DFT results

A Ga atom (bonded to 4 O; 3.99 Å from the defect) at an O vacancy (charge +2; the missing O was bonded to 3 In and 1 Zn; nearest metals Zn at 2.1 Å, In at 2.2 Å, In at 2.4 Å, In at 2.6 Å and In at 3.5 Å) in amorphous multicomponent oxide with In, Ga and Zn cations in a mole ratio of 2:1:3 was studied in DFT-r2SCAN (remark: not checked against measurements; a learned potential made the glass; includes a lasting rearrangement of the glass; without the cell's charged background, about 0.2 eV higher per unit of positive charge; with the core hole its sign may differ), where its initial-state Ga 1s binding-energy shift (relative to its element's mean in the defect-free film) equals 0.40 eV and its initial-state Ga 1s binding-energy shift (relative to the same atom without the defect) equals 0.20 eV.